Computed values

crystal	system	method	remark	result
clean (100)-oriented TiN surface	reaction [C2H6N]* + RuCpEt(CO)2 → [C2H6N]Ru(C5H5)Et(CO)* + CO (RuCpEt(CO)2 = dicarbonyl(cyclopentadienyl)(ethyl)ruthenium) at a full inhibitor layer of bis(dimethylamino)dimethylsilane (bound by SiMe2(NMe2)2 → SiC4H12N* + C2H6N*; 1.1 per nm²), less one molecule per cell,, cell footprint 1.78 nm², gas pressure set to 10 Pa	transition-state theory on r2SCAN+rVV10	not checked against measurements; an unconfirmed saddle; with estimated vibrations	log10 of the net rate per site in s⁻¹ at 150 °C, for this reaction in the absence of competing ones -17.8; log10 of the net rate per site in s⁻¹ at 250 °C, for this reaction in the absence of competing ones -14.8; log10 of the net rate per site in s⁻¹ at 350 °C, for this reaction in the absence of competing ones -12.7
W (110), bare	reaction MoO2(acac)2 → MoO(acac)2* + O* (MoO2(acac)2 = bis(acetylacetonato)dioxomolybdenum) at a full inhibitor layer of butanethiol (bound by BuSH → C4H9S* + ½ H2; 6.1 per nm²), cell footprint 1.48 nm², gas pressure set to 10 Pa	transition-state theory on optB88-vdW//r2SCAN+rVV10	not checked against measurements; from a constrained structure, not a true saddle; with estimated vibrations	Arrhenius activation energy for reaction from the adsorbed state (250 °C) 5.78 eV; decadic logarithm of the rate coefficient in s⁻¹ for reaction out of the adsorbed state at 250 °C -46.6; base-10 logarithm of the reactive sticking coefficient, 250 °C -57.7
methylated a-SiO₂ (SiOCH model) with 2.8 Si-CH₃ and 1.4 OH per nm²	reaction [C2H3O2]* + CoCp(CO)2 → [C2H3O2]Co(C5H5)(CO)* + CO (CoCp(CO)2 = dicarbonyl(cyclopentadienyl)cobalt) at a full inhibitor layer of acetic acid (bound by AcOH + OH* → C2H3O2* + H2O; 0.7 per nm²), surface cell area 1.45 nm²	r2SCAN+rVV10	not checked against measurements; one patch of a glass that a learned potential made; the slab may have a lower form	apparent barrier (transition state vs. separated reactants) 1.52 eV; reaction barrier from the adsorbed state 2.25 eV; adsorbed-product state energy with respect to the isolated reactants 1.19 eV; ΔEr for non-interacting reactants going to non-interacting products 1.44 eV
Cu (111), bare	reaction Ru(chd)(CO)3 → Ru(CO)3* + chd* (Ru(chd)(CO)3 = tricarbonyl(1,3-cyclohexadiene)ruthenium) at a full inhibitor layer of butanethiol (bound by BuSH → C4H9S* + ½ H2; 6.1 per nm²), cell footprint 1.48 nm², gas pressure set to 10 Pa	transition-state theory on optB88-vdW//r2SCAN+rVV10	not checked against measurements; a surface atom is drawn up, over an unknown barrier; from a constrained structure, not a true saddle; its electronic state is in doubt; the final products' energy is unknown; the top may be a constrained point on the way into the layer; with estimated vibrations	log10 of the net rate per site in s⁻¹ at 150 °C, for this reaction in the absence of competing ones -36.4; log10 of the net rate per site in s⁻¹ at 250 °C, for this reaction in the absence of competing ones -29.8; log10 of the net rate per site in s⁻¹ at 350 °C, for this reaction in the absence of competing ones -25.2
amorphous HfO2 with 6.7 F per nm²	reaction F* + MoO2Cl2 → MoO2FCl2* (bound by one of its O in the place of that F), 1.19 nm² cell, gas at 10 Pa	transition-state theory on rev-vdW-DF2//r2SCAN+rVV10	this method missed its lab check on sticking probabilities; a lower path may exist; includes a rearrangement of the surface; one patch of a glass that a learned potential made; the slab has a lower form; with estimated vibrations	decadic logarithm of the rate coefficient in s⁻¹ for reaction out of the adsorbed state at 250 °C 2.0
bare Ru(0001)	reaction [C5H7O2]* + Ru(tmm)(CO)3 → [C5H7O2]Ru(tmm)(CO)2* + CO (Ru(tmm)(CO)3 = tricarbonyl(trimethylenemethane)ruthenium) at a full inhibitor layer of acetylacetone (enol) (bound by Hacac → C5H7O2* + ½ H2; 2.5 per nm²), less one molecule per cell,, 1.57 nm² cell, gas at 10 Pa	transition-state theory on rev-vdW-DF2//r2SCAN+rVV10	not checked against measurements; a higher saddle may lie on the way; from a constrained structure, not a true saddle; the top may be a constrained point on the way into the layer; with estimated vibrations	decadic logarithm of the rate coefficient in s⁻¹ for reaction out of the adsorbed state at 250 °C 7.6